Computed values

Ca4 Pd3 Zn1 (Pmm2) by DFT (r2SCAN) -> field gradient Vzz (Zn) 4.87 ×10²¹ V/m², field gradient's asymmetry (Zn) 0.75, quadrupole coupling size (Zn) 14.4 MHz, highest NQR line (Zn) 3.96 MHz
Pt1 Zn1 Zr2 (P4/mmm) by DFT (r2SCAN) -> field gradient Vzz (Zr) -0.52 ×10²¹ V/m², field gradient's asymmetry (Zr) 0.00, quadrupole coupling size (Zr) 2.20 MHz, highest NQR line (Zr) 0.661 MHz, field gradient Vzz (Zn) 2.00 ×10²¹ V/m², field gradient's asymmetry (Zn) 0.00